## amorphous InGaZnO4 of low density (4.75 g/cm³), Zn atom (bonded to 3 O at 1.86 to 1.96 Å), defect-free, quenched sample 4
r2SCAN with semicore states results
remark: such values missed their lab check; a learned potential made the glass
C_Q (e²qQ/h) of ⁶⁷Zn: 51.6 MHz